DFT results

Formula	Space group	System	Theory	Remark	Result
beta-N4Si3	P6_3/m, No. 176	Nb_Si	DD-RSH-CAM	a further charge may be stable; this method missed its lab check	most positive stable charge 1 e
the reaction CH3OH* → CH2OH* + H* on Ir(111) precovered with 1.9 hfac per nm²	-	1.61 nm² cell, hfac: hexafluoroacetylacetonate	harmonic transition-state theory on r²SCAN+rVV10//rev-vdW-DF2	the same calculation in rev-vdW-DF2 missed its lab check on clean surfaces' barriers	base-10 logarithm of the forward reaction rate constant in s⁻¹ at 200 °C 3.2; base-10 logarithm of the forward reaction rate constant in s⁻¹ at 300 °C 4.8; base-10 logarithm of the forward reaction rate constant in s⁻¹ at 400 °C 5.9; log10(k_rev/s⁻¹) at 300 °C, per site at unit coverages 5.2
gas-phase adduct of MoOCl3 with H2O2 preceding protonolysis to MoO(OOH)Cl2 and HCl	-	S = 1/2	r²SCAN-D4//ωB97X-D3(BJ)	not checked against measurements	H − H(separated reactants) at 298 K -84.2 kJ/mol
scission of SiH3CH3* into CH3* and SiH3* on Si-terminated TiSi2 (111) in the C54 structure, precovered with 1.7 C6H6 per nm²	-	supercell area of 1.82 nm²	r²SCAN+rVV10//rev-vdW-DF2	the same calculation in rev-vdW-DF2 missed its lab check on clean surfaces' barriers; it binds differently on the clean surface; the clean surface's cell may differ in width	ΔEa,app (covered − clean), with gas-phase reference states 0.00 eV
polar orthorhombic Hf0.5Zr0.5O2 containing Si on 6.25% of cation sites and uncompensated V_O on 1.56% of O sites	-	fully relaxed, one Hf15Zr15Si2O63 SQS, uniform switching through the tetragonal P4_2/nmc structure	r²SCAN+rVV10	the tetragonal structure is distorted	volume per cation site (TS) 33.48 Å^3; computed Eg (at the transition state) 1.5 eV
ordered Ga0.5Al0.5Sb	P-4m2, No. 115	Sn_Ga, atomically ordered alloy	r²SCAN+rVV10 with HSE06 band edges + a hydrogenic model with r²SCAN's band mass	spin-orbit coupling matters here, and is left out; not converged with the cell's size; this method missed its lab check	(+/0) thermodynamic transition level above the valence band edge 1.08 eV; (+/0) thermodynamic transition level below the conduction band edge 0.01 eV
amorphous Ga-Zn-O with Ga:Zn = 1:5	-	O atom (bonded to 4 Zn; 3.18 Å from the defect) at an O vacancy (charge 0; the missing O was bonded to 1 Ga and 2 Zn; nearest metals Zn at 1.6 Å, Zn at 1.6 Å, Ga at 2.4 Å, Zn at 2.7 Å and Zn at 2.8 Å)	r²SCAN	such values missed their lab check; a learned potential made the glass; the sign means little, as η is near 1	¹⁷O quadrupole coupling constant (C_Q) 2.47 MHz; ηQ 0.92
amorphous In-Ga-O with In:Ga = 3:1	-	O atom (neighbours In at 2.06 Å (which has 5 O), In at 2.09 Å (4 O), In at 2.14 Å (6 O); 3.53 Å from the defect) at an O vacancy (charge +2; the missing O was bonded to 3 In; nearest metals In at 2.5 Å, In at 2.6 Å, In at 2.9 Å, Ga at 3.1 Å and In at 3.2 Å)	r²SCAN with a full core hole	such values missed their lab check; a learned potential made the glass; includes a lasting rearrangement of the glass	shift in the O K-edge absorption threshold with respect to the same atom without the defect -0.25 eV; O K-edge XAS centroid shift vs. the same atom in the defect-free structure -0.09 eV
regular C-C bond with added S near the SiO2/4H-SiC interface (polar faces, model 4)	-	4H-SiC(0001) Si-face/SiO2, interface no. 1, 1.1 Å on the semiconductor side	HISS	one site in one model; the defect moves or rebonds away from this site; the same calculation in HSE06 missed its lab check	thermodynamic transition level ε(+2/0) relative to the 4H-SiC valence band maximum 0.42 eV
gas-phase abstraction pathway from RhH(CO)4 + Cl to Rh(CO)4 + HCl	-	-	r²SCAN-D4//ωB97X-D3(BJ)	the same calculation in ωB97M-V missed its lab check on transition metals' reaction enthalpies	enthalpy of reaction at 298 K -149.5 kJ/mol
Ge(110) surface with each topmost Ge atom bonded to one H atom	-	etch step (*Ge)(*GeH)2Ge• + PF5(g) → (*Ge)(*GeH)2GeF + PF4(g) (the dangling bond taking F from PF5), cell area 1.36 nm²	RPBE//r²SCAN+rVV10	r2SCAN+rVV10 missed its lab check on barriers; a state is metallic, and so sensitive to the k-mesh; semilocal DFT tends to lower or remove radicals' barriers	energy barrier from the adsorbed reactants to the transition state 0.61 eV; overall activation barrier including desorption (largest uphill energy difference from any state to a later one) 1.00 eV
single O atom on free-standing 1L h-BN with a one-ring hexavacancy	-	-	rev-vdW-DF2 on r²SCAN+rVV10 geometries	barely checked against measurements	binding energy at the most stable site (relative to the free atom, positive if bound) 5.93 eV; E_ads(½ O2) at the deepest site -2.87 eV; deepest-site energy referenced to an adatom on the defect-free sheet -4.00 eV
amorphous In-Ga-O with In:Ga = 1:2	-	Ga atom (bonded to 4 O and 1 H; to 4 O without the defect; 1.78 Å from the defect) at interstitial H (charge -1; as H on metal; nearest metals Ga at 1.6 Å, Ga at 1.8 Å, Ga at 2.9 Å, Ga at 3.1 Å and In at 3.2 Å)	r²SCAN	such values missed their lab check; a learned potential made the glass; usually not the lowest form at this charge; includes a lasting rearrangement of the glass; the sign means little, as η is near 1	⁷¹Ga NMR quadrupolar coupling parameter C_Q 9.6 MHz; ηQ 0.95
Mo–N bond-breaking step in wet etching of surface-oxidized molybdenum nitride by aqueous H2O2 (MoO2(OH)-NHMoO2OH cluster, no O–O scission)	-	3 additional explicit waters, etchant concentration 1 mol/L, via initial coordination of the entering group to the metal	PBE0-D3(BJ)/SMD//B3LYP-D4	this method missed its lab check; includes the metal's uptake of water; the metal may hold too few waters; forms with a further bridge, which can be much lower, were left out	Gibbs energy ΔG of the post-reactive complex relative to the reactants at infinite separation (25 °C) -84.7 kJ/mol
Zn on Zr's site in amorphous Zr41Si11N48	-	mean over sites	r²SCAN	not checked against measurements; a learned potential made the glass	substitutional defect formation energy (bulk Zn and bulk Zr reservoirs) 3.13 eV
wurtzite AlN	-	Ga_Al-S_N associate, charge 0, spin 1/2, about Cs symmetry, nucleus: Ga with 3 N at 1.96 to 1.97 Å, 1 S at 2.36 Å and 1 Al at 2.63 Å, part of the defect and with the most spin	HSE06	the isotropic part lacks core polarization	gallium-69 contact hyperfine constant 1405 MHz; dipolar hyperfine coupling T(⁶⁹Ga) (A∥ = A_iso + 2T) 78.8 MHz
amorphous In-Ga-O with In:Ga = 1:5	-	Ga atom (bonded to 5 O; 2.35 Å from the defect) at interstitial H (charge -1; as H on metal; nearest metals Ga at 1.6 Å, Ga at 2.3 Å, Ga at 2.4 Å, Ga at 2.8 Å and Ga at 3.0 Å)	LAK on r²SCAN geometries	such values missed their lab check; a learned potential made the glass; usually not the lowest form at this charge	⁷¹Ga NMR quadrupolar coupling parameter C_Q 15.6 MHz
clean rutile SnO2(110)	-	ordered monolayer of the phosphonic acid C11H23O3P (R-PO(OH)2 → RPO3H* + H*, R = undec-10-enyl, H* on a surface anion), 3.11 × 10¹⁴ molecules/cm², 2 per cell	BEEF-vdW on rev-vdW-DF2 geometries	this kind of calculation missed its lab check; sensitive to the slab's thickness; such changes were mostly too negative; a proton has passed between the heads, so the equation gives their average form	coating-induced vacuum level shift without band bending -1.12 eV
m-O2Zr	-	Cr_Zr, charge +1, spin 1/2, about C1 symmetry, nucleus: Cr with 6 O at 1.62 to 2.28 Å, part of the defect and with the most spin	HSE06	not checked against measurements	⁵³Cr quadrupolar coupling constant CQ -34.7 MHz; quadrupolar asymmetry parameter ηQ 0.19
a-In-Ga-Zn-O (In:Ga:Zn = 10:1:1) containing an O_i defect	-	site whose q = 0 relaxed structure is a peroxide, In–O distances 2.17 and 2.21 Å to one O and 2.16 and 2.24 Å to its partner, n-type limit with EF at the CBM, ½O2 reservoir	HSE06	a learned potential made the glass; not checked against measurements, and a related check on crystals missed; one site in one model	formation energy in charge state -2 0.03 eV
Ta	Im-3m, No. 229	substitutional Al on the Ta site at the 1/2⟨111⟩ screw dislocation, b = 1/2⟨111⟩, line direction ⟨111⟩, defect spacing of 8.5 Å along the line	RPBE on PBEsol geometries	the same calculation in r2SCAN missed its lab check	dislocation binding energy Eb (Eb > 0 means attraction) 0.27 eV
α-Al2O3	R-3c, No. 167	Ru_i, spin-1 center in the 0 charge state, symmetry close to S6	PBEsol on HSE06 geometries	the ground state is unsure	net unpaired spin on all aluminum atoms combined 0.01 electrons; net unpaired spin on all oxygen atoms combined 0.48 electrons; net unpaired spin on all ruthenium atoms combined 1.52 electrons
the Σ9 (221)[1-10] symmetric tilt grain boundary in fcc Ag	-	pulled along its normal at 0 K with the lateral lattice held, 80-site bicrystal 5.8 Å across at its narrowest with boundaries 14 Å apart, 450 eV cutoff, strain counted from the clean bicrystal's length, tension positive	PBEsol	-	σnn(ε = 0%) 0.1 GPa; σnn(ε = 3%) 4.1 GPa; σnn(ε = 6%) 6.7 GPa; σnn(ε = 9%) 8.7 GPa
inward N diffusion at the FM Ni(111) surface	-	N coverage 4.2 nm⁻² (2 per cell), least strongly bound atom, lowest-energy adsorption site → lowest-energy subsurface site (depth ≤ 2.15 Å), others stay on the surface	RPBE on rescaled rev-vdW-DF2 geometries	not checked against measurements; the saddle leads to a state with another adatom moved	overall electronic energy barrier (w/o ZPVE) 1.18 eV
hexagonal La2O3	-	Zr_La-V_O associate, charge 0, spin 1/2, on the O site with 4 La at a mean 2.39 Å, about Cs symmetry, nucleus: Zr with 4 O at 2.06 to 2.24 Å, part of the defect and with the most spin	PBEsol on HSE06 geometries	this charge is never the stable one	spin density integrated over the atom's Voronoi cell 0.153 electrons
F diffusion along the Σ11 (113)[1-10] symmetric tilt grain boundary in bcc W	-	-	r²SCAN	this method missed its lab check	energy penalty for substitutional occupancy by F relative to its most stable state there 0.85 eV; interstitial fluorine energy relative to the most stable fluorine state there 0.00 eV
cubic O3Y2	Ia-3, No. 206	Hf_Y-Hf_Y associate, charge -1, spin 1/2, on the Y site with 6 O at a mean 2.28 Å and the Y site with 6 O at a mean 2.28 Å, about C1 symmetry, nucleus: Hf with 6 O at 2.01 to 2.20 Å, part of the defect, 3.45 Å from the atom with the most spin	PBEsol on HSE06 geometries	-	spin density integrated over the atom's Voronoi cell 0.002 electrons
HfC	Fm-3m	neutral Hf vacancy, rich limits set by the pure elements or spontaneous vacancies, ignoring other compounds	r²SCAN	not checked against measurements; the vacancy reconstructs	defect formation energy (Hf-rich) 8.29 eV; defect formation energy (C-rich) 6.85 eV
GaS (monolayer, freestanding) with CH in place of one sulfur atom	-	-	HSE06	a lower bound, as the guest's own compounds aren't counted; not checked against measurements	charge-neutral formation energy, Ga-rich limit, C from graphite, H from the H2 molecule 1.70 eV; charge-neutral formation energy, S-rich limit, C from graphite, H from the H2 molecule 3.25 eV
Ga vacancy near the Al2O3/As-terminated In0.5Ga0.5As(001) interface	-	5.4 Å into the In0.5Ga0.5As from interface 2, the lower As-terminated (001) face of In0.5Ga0.5As against Al2O3, at a site bonded to 4 As, Fermi level at the VBM of In0.5Ga0.5As, against α-Ga	HSE06	one site in one model; a hybrid's energy for a metal is a doubtful reference; not checked against measurements	defect formation energy in charge state -2 4.17 eV; defect formation energy in charge state -3 4.81 eV
2×1-reconstructed Si(001), otherwise H-terminated	-	reaction SiCl4(g) → SiCl3* + Cl* (dissociative adsorption) at neighbouring atoms of two dimers in one row (bare Si and bare Si), 2.36 nm² supercell	transition-state theory on RPBE//r²SCAN+rVV10	r2SCAN+rVV10 missed its lab check on barriers	base-10 logarithm of the per-site rate (s⁻¹, per free site) of barrier crossing from the gas at 1 Torr and 400 °C -4.6; base-10 logarithm of the per-site rate (s⁻¹, per free site) of barrier crossing from the gas at 1 Torr and 600 °C -3.0; base-10 logarithm of the per-site rate (s⁻¹, per free site) of barrier crossing from the gas at 1 Torr and 800 °C -1.9; base-10 logarithm of the per-site rate (s⁻¹, per free site) of barrier crossing from the gas at 1 Torr and 1000 °C -1.2
bixbyite In2O3	Ia-3, No. 206	Ga_In-V_In associate, on In bonded to 6 O at 2.19 Å on average and In bonded to 6 O at 2.19 Å on average, magnetization 3 μB per cell at charge +2 and 2 μB per cell at charge +1	HSE06	the same atoms are lower as another defect; the carrier changes its orbital on the way; the host also self-traps holes; from an extrapolated curve; such barriers missed their lab check, and real ones can be far lower	classical h⁺ capture barrier (CCD curve crossing, q_initial = +1) 0.04 eV